Computed values

[r2SCAN] Sn4Ag4La3 (space group Immm): ε″ (interband, 3 eV) = 15, ε″ (interband, 5 eV) = 7.4
[r2SCAN] Cu3Pd5 (space group Fmmm): g(EF) = 0.71 per eV per atom
[r2SCAN] GaZnAgCu (space group P4mm): ε″ (interband, 0.5 eV) = 34, ε″ (interband, 0.75 eV) = 35, ε″ (interband, 1 eV) = 29, ε″ (interband, 1.25 eV) = 28, ε″ (interband, 1.5 eV) = 27, ε″ (interband, 2 eV) = 23
[r2SCAN] TaRu3Ca2Ba6O18 (space group Cm): mean atomic volume = 14.9 A^3/atom
[r2SCAN] Fe4Pt5Zn (space group P4/mmm): reflectance (λ = 450 nm) = 56 %, reflectance (λ = 550 nm) = 60 %, reflectance (λ = 633 nm) = 58 %, reflectance (λ = 650 nm) = 58 %
[r2SCAN] AgCu4Sc (space group F-43m): average atomic basin volume of scandium from Bader analysis = 10.8 Å^3, average atomic basin volume of copper from Bader analysis = 13.4 Å^3, average atomic basin volume of silver from Bader analysis = 18.6 Å^3
[r²SCAN+rVV10] PaSr2Cs3Se6 (space group C2/m): minimum protactinium–selenium bond distance d_min = 2.80 Å, minimum strontium–selenium bond distance d_min = 3.11 Å, minimum cesium–selenium bond distance d_min = 3.54 Å
[r²SCAN+rVV10] Bi4PdRh3Ba2 (space group P-4m2): enthalpy of formation = -0.56 eV/atom
[r2SCAN] NbLi5O5 (space group C2/c): C44 = 62.4 GPa, C55 = 41.5 GPa, C66 = 52.5 GPa, C15 = 7.1 GPa, C25 = 1.2 GPa, C35 = -2.3 GPa
[HSE06] AlCaKH6 (space group P312): calculated band gap Eg = 3.51 eV
[r²SCAN+rVV10] Bi6AgS9 (space group C2/m): Ag 4d PDOS at EF (states/eV/Ag atom) = 0.006, Bi 6s PDOS at EF (states/eV/Bi atom) = 0.005, Bi 6p PDOS at EF (states/eV/Bi atom) = 0.23, S 3p PDOS at EF (states/eV/S atom) = 0.040
[r²SCAN shifted to the HSE06 gap] CsKB2H8 (space group R-3m): absorption threshold for vertical transitions at α = 1 μm⁻¹ = 7.20 eV, calculated onset–gap separation (E_onset − E_gap) = 0.22 eV, absorption threshold for vertical transitions at α = 10 μm⁻¹ = 7.33 eV, α_dir(589 nm) = 0.00 per μm, ideal solar cell efficiency η (thickness L = 0.5 μm, direct absorption) = 0.0 %
[r2SCAN] Ba8Ag (space group I4/mmm): principal component of the electric field gradient at the silver site = 4.12 ×10²¹ V/m², EFG asymmetry (Ag) = 0.00
[r2SCAN] Pd7CaTe2 (space group I4/mmm): Ca 3d PDOS at EF (states/eV/Ca atom) = 0.16, Pd 4d PDOS at EF (states/eV/Pd atom) = 0.34, Te 5s PDOS at EF (states/eV/Te atom) = 0.047, Te 5p PDOS at EF (states/eV/Te atom) = 0.65
[r²SCAN+U] CoCrPaO6 (space group P-1): mean atomic volume = 12.3 A^3/atom
[r2SCAN] Heusler AlHfCu2: g(EF) = 0.28 per eV per atom
[r2SCAN] Al2IrNiFe2Mn2 (space group P-4m2): enthalpy of formation = -0.36 eV/atom
[r2SCAN] TiIrSi (space group Pnma): enthalpy of formation = -1.07 eV/atom
[r2SCAN] Cu4O9As2 (space group Pnma): mh* along a = 10 m_e, hole effective mass along the c axis = 22 m_e, effective mass of holes in the b direction = 36 m_e
[r²SCAN+rVV10] Ca2Li2CsBr7 (space group I4/mmm): modulus of the lithium nuclear quadrupole coupling e²Qq/h = 0.025 MHz, frequency of the uppermost Li NQR line = 0.012 MHz, principal component of the electric field gradient at the calcium site = -0.48 ×10²¹ V/m², EFG asymmetry (Ca) = 0.00, modulus of the calcium nuclear quadrupole coupling e²Qq/h = 0.477 MHz, frequency of the uppermost Ca NQR line = 0.102 MHz
[r²SCAN with spin–orbit coupling] Sc2K2TeS6 (space group C2/m): SOC-induced valence-band spin splitting = 0.00 meV, valence-band linear Rashba/Dresselhaus spin-splitting coefficient = 0.00 eV Å, conduction-electron spin splitting = 0.00 meV, SOC-induced spin-splitting parameter α (conduction band) = 0.00 eV Å
[r2SCAN] W2VB2 (space group P4/mbm): reflectance (λ = 450 nm) = 53 %, reflectance (λ = 550 nm) = 58 %, reflectance (λ = 633 nm) = 57 %, reflectance (λ = 650 nm) = 58 %
[r2SCAN] Ti2RuS4 (space group C2/m): rigidity modulus = 67.3 GPa, Young's modulus = 170 GPa, Poisson's ratio = 0.26, ρ = 4.73 g cm⁻³, modulus of hydrostatic compression = 117 GPa, universal anisotropic index = 0.49
[r2SCAN] PtPdCaSi2 (space group I-4m2): volume-normalized absorption cross section of a small nanosphere in water (400–700 nm) = 32 μm²/μm³, volume-normalized absorption cross section of a small nanosphere in water (700–1350 nm) = 5.1 μm²/μm³